First-principles data

Q: What does transition-state theory on r2SCAN+rVV10 give for one Ne atom in non-crystalline AlN (remark: not checked against measurements; a learned potential made the glass; uncertain by an order of magnitude or more; a real film may be far more permeable)?
A: The lg P at 25 °C (permeability P in mol/(m·s·Pa), dilute permeant, median over 5 cells) is -82.8, the lg P at 200 °C (permeability P in mol/(m·s·Pa), dilute permeant, median over 5 cells) is -57.5 and the lg P at 400 °C (permeability P in mol/(m·s·Pa), dilute permeant, median over 5 cells) is -44.7.

Task: estimate the scalar-relativistic PBE0 result for an isolated pair of neutral Mg and Ag atoms (lowest electronic state found, classical scattering by the repulsive part of the potential, by centre-of-mass energy) (remark: not checked against measurements).
Answer: transport cross section at 100 eV 3.63 Å², transport cross section at 300 eV 2.17 Å², transport cross section at 1000 eV 1.07 Å² and transport cross section at 3000 eV 0.510 Å²